First-principles data

With r2SCAN+rVV10, we obtain for Mo(CO)6 adsorbed on a full inhibitor layer of trichloro(propyl)silane (bound by Si(nPr)Cl3 → SiC3H7* + 3 Cl*; 1.3 per nm²) on bare W(110) (1.48 nm² cell) (remark: the adsorbed molecule has taken so much charge that it has all but reacted; the inhibitors move aside, over an unknown barrier) a shortest distance from the molecule's C to the surface's W of 2.10 Å, a precursor Mo height relative to the top of the undisturbed layer (highest heavy atom) of -1.7 Å and a Bader charge of the adsorbate of -3.69 e.